r2SCAN meta-GGA run on Nb6FeRu5 in C2/m finished: plasma frequency = 3.02 eV, rms Fermi velocity = 2.37 ×10⁵ m/s, resistivity times mean free path = 14.6 ×10⁻¹⁶ Ω m², lowest plasma frequency = 2.41 eV, highest plasma frequency = 3.34 eV, resistivity times mean free path along best axis = 12.5 ×10⁻¹⁶ Ω m²
r2SCAN meta-GGA run on Ca5InSn4 in P4/mmm, No. 123 finished: plasma frequency = 5.29 eV, rms Fermi velocity = 9.41 ×10⁵ m/s, resistivity times mean free path = 18.2 ×10⁻¹⁶ Ω m², lowest plasma frequency = 1.99 eV, highest plasma frequency = 6.32 eV, resistivity times mean free path along best axis = 13.1 ×10⁻¹⁶ Ω m²
r2SCAN meta-GGA run on Sc3ZrTi2N6 in C2/m, No. 12 finished: plasma frequency = 5.51 eV, rms Fermi velocity = 6.41 ×10⁵ m/s, resistivity times mean free path = 10.8 ×10⁻¹⁶ Ω m², lowest plasma frequency = 5.33 eV, highest plasma frequency = 5.63 eV, resistivity times mean free path along best axis = 10.5 ×10⁻¹⁶ Ω m²
r2SCAN meta-GGA run on CaCu2Zn10 in Fmmm finished: plasma frequency = 5.89 eV, rms Fermi velocity = 7.51 ×10⁵ m/s, resistivity times mean free path = 11.4 ×10⁻¹⁶ Ω m², lowest plasma frequency = 5.60 eV, highest plasma frequency = 6.31 eV, resistivity times mean free path along best axis = 10.6 ×10⁻¹⁶ Ω m²
r2SCAN meta-GGA run on Ti2Te2S in P2_1/m, No. 11 finished: plasma frequency = 1.58 eV, rms Fermi velocity = 2.26 ×10⁵ m/s, resistivity times mean free path = 48.3 ×10⁻¹⁶ Ω m², lowest plasma frequency = 0.60 eV, highest plasma frequency = 2.31 eV, resistivity times mean free path along best axis = 22.8 ×10⁻¹⁶ Ω m²
r²SCAN+rVV10 run on PtAuBi6 in R-3, No. 148 finished: plasma frequency = 4.92 eV, rms Fermi velocity = 7.74 ×10⁵ m/s, resistivity times mean free path = 16.8 ×10⁻¹⁶ Ω m², lowest plasma frequency = 4.86 eV, highest plasma frequency = 5.04 eV, resistivity times mean free path along best axis = 16.1 ×10⁻¹⁶ Ω m²
r2SCAN meta-GGA run on Pd5Pt5Al2 in C2/m, No. 12 finished: plasma frequency = 4.40 eV, rms Fermi velocity = 3.91 ×10⁵ m/s, resistivity times mean free path = 11.3 ×10⁻¹⁶ Ω m², lowest plasma frequency = 2.92 eV, highest plasma frequency = 5.04 eV, resistivity times mean free path along best axis = 9.14 ×10⁻¹⁶ Ω m²
r²SCAN+rVV10 run on CaInTe2 in P4/mmm finished: plasma frequency = 4.28 eV, rms Fermi velocity = 8.82 ×10⁵ m/s, resistivity times mean free path = 24.6 ×10⁻¹⁶ Ω m², lowest plasma frequency = 3.49 eV, highest plasma frequency = 4.62 eV, resistivity times mean free path along best axis = 22.9 ×10⁻¹⁶ Ω m²